DFT results

We ran r2SCAN meta-GGA on Sr4CaMg (P4/mmm, no. 123) and found that its K_0 is 15 GPa.